DFT results

compound	symmetry	system	method	calculated direct band gap [eV]
Ba2 O2 Se1 Te1 Zn2	#156	(11-20) slab, 6.3 Å thick film	HSE06	3.036
As1 Be1 H1 Sr1	#156	(11-20) slab, 9.9 Å thick film	r2SCAN+D3(BJ)	1.990
Sc2Se2Te	Immm	-	HSE06	2.105
Ni1 O3 Sr1	#186	(10-10) slab, 18.5 Å thick film	HSE06	3.333